First-principles data

With r²SCAN on r²SCAN+rVV10 geometries, we obtain for a surface Zr atom (bonded to 6 O, and to S of the adsorbate; 1.1 Å below the adsorbate-free surface's top heavy atom) beside reacted EtSH (split into C2H5S (on Zr) and H (on O)) on clean (001)-oriented monoclinic ZrO2 surface (coverage = 0.93/nm2) (remark: the surface is metastable, as it has a lower form; other products may be lower) a Bader charge of Zr (ground state) of 2.59 e and a Bader charge of Zr (with the core hole, counting its charge) of 2.57 e.